* gas-phase dissociation MeCN⁺ → CH2CN + H⁺, parent molecule: acetonitrile: ωB97M-V//ωB97X-D3(BJ) (remark: not checked against measurements) dissociation energy at 0 K 5.66 eV
* third transition state in the aqueous cleavage of the Si-O bond of Si(OSiH3)2(CH3)-OSiH3 (a cluster model of a low-k organosilicate) by HF with acetic acid, 3 further explicit waters, etchant at 1 mol/L, its parts already together, associative path; at this point: Si-O breaks: B3LYP-D4/C-PCM Si-O distance (bond to the leaving group) 2.193 Å, magnitude of the imaginary frequency 58 cm-1
* transition state 2 of the aqueous-phase Ge(OH)₃-OGe(OH)₃ + HCl reaction (Ge–O scission, cluster model of GeO₂), 3 further explicit waters, etchant at 1 mol/L, its parts already together, associative path; at this point: H transfer: B3LYP-D4/C-PCM Ge-O distance (bond to the leaving group) 1.920 Å, magnitude of the imaginary frequency 517 cm-1
* elementary step Al(CH₃)₂F* + * → Al(CH₃)₂* + F* on Mo(110): harmonic transition-state theory on RPBE//rev-vdW-DF2 (remark: a pose with a barely broken bond is lower) log10 of the forward rate constant in s⁻¹ (200 °C) 7.2, log10 of the forward rate constant in s⁻¹ (300 °C) 8.3, log10 of the forward rate constant in s⁻¹ (400 °C) 9.0
* the reaction Ru(CH3C(CH)C(CH2)CH3)* → Ru* + CH3C(CH)C(CH2)CH3* on Ru/Si-terminated CsCl-type RuSi(110): optB88-vdW//rev-vdW-DF2 (remark: the same calculation in rev-vdW-DF2 missed its lab check; a much lower path may exist; an earlier saddle may be higher; only an estimate, as no saddle converged) activation barrier from the adsorbed reactant 1.56 eV
* amorphous indium gallium zinc oxide with an atomic ratio of In:Ga:Zn = 1:3:2, Zn atom (bonded to 4 O and 1 H; to 4 O without the defect; 2.06 Å from the defect) at interstitial H (charge -1; as H on metal; nearest metals Zn at 1.7 Å, Zn at 2.1 Å, Ga at 2.5 Å, In at 3.2 Å and Zn at 3.4 Å): LAK on r²SCAN geometries (remark: such values missed their lab check; a learned potential made the glass; usually not the lowest form at this charge) quadrupole coupling C_Q of ⁶⁷Zn 18.2 MHz
* amorphous indium gallium zinc oxide with an atomic ratio of In:Ga:Zn = 2:3:1, O atom (bonded to 2 In and 2 Ga; 3.76 Å from the defect) at an O vacancy holding one H (charge -1; as H on metal; the missing O was bonded to 1 In and 2 Ga; nearest metals Ga at 1.6 Å, Ga at 2.2 Å, In at 2.5 Å, Ga at 2.7 Å and Ga at 3.5 Å): HSE06 on r²SCAN geometries (remark: such values missed their lab check; a learned potential made the glass; it may ionize in a larger cell; metals trap two of the electrons, and in HSE06 such forms are almost never as stable as charge +1) quadrupole coupling C_Q of ¹⁷O 2.93 MHz
* gaseous SnMe2Cl2, name: dichlorodimethyltin: ωB97M-V//ωB97X-D3(BJ) (remark: not checked against measurements) vertical ionization energy 10.48 eV, adiabatic ionization energy 9.78 eV, adiabatic electron affinity 1.14 eV, anion vertical detachment energy 2.87 eV
* SiCl4 adsorbed on a free monolayer of MoSe2, coverage 0.66 per nm², intact: ωB97M-V//r²SCAN+rVV10 (remark: not checked against measurements) adsorption energy (negative if bound) -0.47 eV
* OH-terminated amorphous HfO₂ (6.7 OH nm⁻²), reaction O-H* + PH3 → O-PH2* + H2, 1.19 nm² supercell: HSE06-D3(BJ)//r²SCAN+rVV10 (remark: r2SCAN+rVV10 missed its lab check on barriers; a lower path may exist; one patch of a glass that a learned potential made) activation barrier (from the adsorbed state) 2.48 eV, transition-state energy (relative to the separated reactants) 1.78 eV
* amorphous SiOCN containing 11 atomic percent hydrogen (modeled as Si₄₀O₄₀N₁₈C₁₀H₁₄), one H2 molecule, TS structure at one cell's bottleneck, ring: 11 Si, 5 N, 6 O, center to nearest atom of undisturbed glass: 1.84 Å, shortest contact: H–H 1.86 Å: r²SCAN+rVV10 (remark: the glass is a bond-switching model; one of the path's saddles is unconfirmed, so the barrier may be too low) harmonic wavenumber of the guest with the glass held still (highest mode) 4360 cm-1, harmonic wavenumber of the guest with the glass held still (2nd highest mode) 540 cm-1, harmonic wavenumber of the guest with the glass held still (3rd highest mode) 450 cm-1, harmonic wavenumber of the guest with the glass held still (4th highest mode) 290 cm-1, harmonic wavenumber of the guest with the glass held still (5th highest mode) 210 cm-1
* bare TiN(100), surface Ti atom (bonded to 5 N, and to C of the adsorbate; 0.1 Å below the adsorbate-free surface's top heavy atom; one of 2 alike) beside the adsorbed product of the step RuCp2 → Ru(C5H5)* + C5H5*, coverage 0.86 per nm²: r²SCAN ΔSCF on r²SCAN+rVV10 geometries (remark: its lab check passed, but had no case like this; the product may have lower forms) core-level Ti 2p3/2 binding-energy shift (relative to the substrate's own line) 0.20 eV, initial-state part of the Ti 2p3/2 shift (relative to the substrate's own line) 0.27 eV, final-state (screening) part of the Ti 2p3/2 shift (relative to the substrate's own line) -0.07 eV
* TiAl3-type Ga₃Hf: hybrid DFT (HSE06) (remark: not checked against measurements) Fermi surface area summed over both spins 20.2 Å⁻², mean Fermi velocity 10.6 ×10⁵ m/s, density of states at the Fermi level 0.210 states/(eV atom)
* substitutional Cl on the O site in amorphous Ga-Zn-O (Ga:Zn = 5:1), charge +1, as a chloride ion, with Cl bonded to Ga at 2.15 Å, Ga at 2.59 Å: DFT (r2SCAN) (remark: a learned potential made the glass) highest harmonic wavenumber of the defect's atoms, with the host held 358 cm-1, Bader charge of that Cl -0.62 e
* zinc blende silicon carbide, nitrogen in an interstitial position (Nᵢ), 3C polytype, charge 0, spin 1/2, about C2v symmetry, nucleus: Si with 4 C at 1.79 to 1.90 Å, 1.79 Å from the atom with the most spin, mean of 2 alike: hybrid DFT (HSE06) net spin on the atom (in its Voronoi cell) 0.010 electrons, net s spin on the atom (in its PAW sphere) -0.004 electrons, net p spin on the atom (in its PAW sphere) -0.011 electrons, net d spin on the atom (in its PAW sphere) 0.014 electrons
* O vacancy in amorphous In–Ga–Zn–O with a cation ratio In:Ga:Zn of 4:2:3, 168-atom supercell, sample 1: r²SCAN + transition-state theory (remark: a learned potential made the glass; not checked against measurements) log10 of the defect's diffusivity in cm²/s (charge +2, at 100 °C) -19.6, log10 of the defect's diffusivity in cm²/s (charge +2, at 200 °C) -15.9, log10 of the defect's diffusivity in cm²/s (charge +2, at 300 °C) -13.4, log10 of the defect's diffusivity in cm²/s (charge +2, at 400 °C) -11.7
* amorphous indium gallium zinc oxide with an atomic ratio of In:Ga:Zn = 1:1:4, O atom (bonded to 1 Ga and 3 Zn; 2.85 Å from the defect) at interstitial H (charge -1; as H on metal; nearest metals Ga at 1.6 Å, Zn at 2.6 Å, Zn at 2.9 Å, Zn at 3.0 Å and Zn at 3.0 Å): DFT (r2SCAN) (remark: such values missed their lab check; a learned potential made the glass; usually not the lowest form at this charge) quadrupole coupling C_Q of ¹⁷O 3.45 MHz, field-gradient asymmetry η 0.64
* amorphous In-Ga-Zn oxide (In:Ga:Zn = 5:1:6), Zn atom (bonded to 4 O at 1.88 to 2.05 Å), defect-free, quenched sample 1: DFT (r2SCAN) (remark: such values missed their lab check; a learned potential made the glass; the sign means little, as η is near 1) quadrupole coupling C_Q of ⁶⁷Zn 22.4 MHz, field-gradient asymmetry η 0.99
* HCl/H-diamond(111) adsorption system (one H per top C atom), intact molecule, surface coverage 1.14 nm^-2: r²SCAN+rVV10 (remark: not checked against measurements) adsorption energy (negative if bound) -0.14 eV
* amorphous SiO₂ with a surface OH concentration of 4.1 per nm², reaction O-H* + (O)2InMe* → (O)3In* + CH4 (later ligand exchange; following O-H* + InMe3 → O-InMe2* + CH4 and then O-H* + O-InMe2* → (O)2InMe* + CH4; the grafted In is bonded to two O of the surface), 1.45 nm² surface cell: rev-vdW-DF2//r²SCAN+rVV10 (remark: not checked against measurements; may be largely strain; one patch of a glass that a learned potential made) reaction energy (to the separated products) 0.54 eV
* an isolated pair of neutral K and Pd atoms, lowest electronic state found, spin-unrestricted: scalar-relativistic r²SCAN expectation value of S² (0.6 Å apart) 0.76, expectation value of S² (0.7 Å apart) 0.75, expectation value of S² (0.8 Å apart) 0.75, expectation value of S² (0.9 Å apart) 0.75, expectation value of S² (1 Å apart) 0.75, expectation value of S² (1.1 Å apart) 0.75
* amorphous indium gallium zinc oxide with an atomic ratio of In:Ga:Zn = 10:1:1, O atom (neighbours In at 2.06 Å (which has 5 O), In at 2.09 Å (6 O), In at 2.10 Å (5 O)), sample 1, generated by quenching, no defect introduced, smeared by 1 eV, energy axis anchored to the peak position measured for ZnO: LAK with a full core hole on r²SCAN geometries (remark: not checked against measurements; a learned potential made the glass) peak cross-section of the O K-edge absorption (1st of 4 peaks) 0.94 Mb, peak cross-section of the O K-edge absorption (2nd of 4 peaks) 0.66 Mb, peak cross-section of the O K-edge absorption (3rd of 4 peaks) 0.62 Mb, peak cross-section of the O K-edge absorption (4th of 4 peaks) 0.40 Mb
* β-Ga2O3 (space group C2/m), Tc on Ga's site, on the Ga site with 6 O neighbours at a mean 2.00 Å, net spin 3 μB at charge +1 and 2 μB at charge 0: DFT (r2SCAN) (remark: the host also self-traps holes; such values missed their lab check) emission width at 0 K (hole capture at charge 0) 0.51 eV
* gaseous GeMe3(OtBu), name: (tert-butoxy)trimethylgermane: binary-encounter-Bethe (BEB) theory on Hartree-Fock orbitals with an ωB97M-V threshold (remark: not checked against measurements) electron-impact ionization rate coefficient (Maxwellian electrons, kT = 2 eV) 3.9e-16 m³/s, electron-impact ionization rate coefficient (Maxwellian electrons, kT = 3 eV) 3.5e-15 m³/s, electron-impact ionization rate coefficient (Maxwellian electrons, kT = 5 eV) 2.6e-14 m³/s, electron-impact ionization rate coefficient (Maxwellian electrons, kT = 10 eV) 1.5e-13 m³/s